an adlayer of cod on Al/Cu-terminated θ-CuAl2(101), 1.41 nm² cell, cod: 1,5-cyclooctadiene by r²SCAN+rVV10//rev-vdW-DF2 (remark: not checked against measurements; the surface itself rearranges; a forced packing, past saturation) → mean adsorption energy per adsorbate (negative if bound) (5.0 per nm²) 1.56 eV
adlayer of AlF on Al-terminated D023-ZrAl$_3$(110), in-plane cell area 1.47 nm² by r²SCAN+rVV10//rev-vdW-DF2 (remark: not checked against measurements) → mean adsorption energy per adsorbate (negative if bound) (0.7 per nm²) -2.05 eV, mean adsorption energy per adsorbate (negative if bound) (10.2 per nm²) -2.42 eV, mean adsorption energy per adsorbate (negative if bound) (12.2 per nm²) -2.36 eV, mean adsorption energy per adsorbate (negative if bound) (12.9 per nm²) -2.32 eV, mean adsorption energy per adsorbate (negative if bound) (13.6 per nm²) -2.29 eV
adlayer of dmbd on Al/Ru-terminated RuAl(110), 1.01 nm² cell, dmbd: 2,3-dimethylbutadiene by RPBE//rev-vdW-DF2 (remark: not checked against measurements) → mean adsorption energy per adsorbate (negative if bound) (1.0 per nm²) -0.76 eV, mean adsorption energy per adsorbate (negative if bound) (2.0 per nm²) -0.20 eV, mean adsorption energy per adsorbate (negative if bound) (3.0 per nm²) 0.50 eV
AlF* on Ir(100), in-plane cell area 1.19 nm² by optB88-vdW//rev-vdW-DF2 (remark: not checked against measurements) → mean adsorption energy per adsorbate (negative if bound) (13.4 per nm²) -3.62 eV
an adlayer of AlCl on Al/Cu-terminated η2-CuAl(001) (axes b < c < a), 1.23 nm² cell by rev-vdW-DF2 (remark: not checked against measurements; at best metastable in rev-vdW-DF2) → mean adsorption energy per adsorbate (negative if bound) (9.7 per nm²) -1.90 eV
Al-terminated Ni$_2$Al$_3$(10-11) with an adlayer of NO, in-plane cell area 1.21 nm² by rev-vdW-DF2 (remark: not checked against measurements; the surface itself rearranges) → mean adsorption energy per adsorbate (negative if bound) (9.9 per nm²) -3.42 eV, mean adsorption energy per adsorbate (negative if bound) (10.8 per nm²) -3.21 eV